| formula | system | functional | remark | result |
|---|---|---|---|---|
| amorphous indium-gallium oxide (1:1 In:Ga) | O atom (bonded to 3 In and 1 Ga; to 2 In and 1 Ga without the defect; 3.97 Å from the defect) at an O vacancy holding one H (charge +1; as H on metal; the missing O was bonded to 2 In and 1 Ga; nearest metals In at 1.8 Å, In at 2.0 Å, Ga at 2.8 Å, In at 3.6 Å and Ga at 3.7 Å) | r2SCAN | not checked against measurements; a learned potential made the glass; includes a lasting rearrangement of the glass; without the cell's charged background, about 0.2 eV higher per unit of positive charge; with the core hole its sign may differ | initial-state O 1s core-level binding energy shift relative to the O average in the defect-free film -0.59 eV; initial-state O 1s core-level binding energy shift relative to the same atom in the defect-free structure -0.30 eV |
| fcc Rh | B diffusing interstitially, path: the lowest for long-range travel | r2SCAN | the same calculation in PBEsol missed its lab check | migration volume (positive if pressure raises the barrier) 3.2 Å3; rate of change of the diffusion barrier with equibiaxial tensile strain in the (111) plane, lowest value over orientations -184 meV/%; strain derivative of the migration barrier for biaxial strain in the (111) plane (tensile positive), maximum over orientations -47 meV/%; strain derivative of the migration barrier for uniaxial stress along [100] (tensile strain positive) -22 meV/% |